First-principles data

Calculations on an atomically thin sheet of WSSe with PBEsol (remark: doubtful) yield an electron affinity of 3.86 eV.

Calculations on BPO4 [P1] with MACE-MPA-0 (machine-learned potential) yield an energy relative to the P3121 order of 90.75 meV/atom.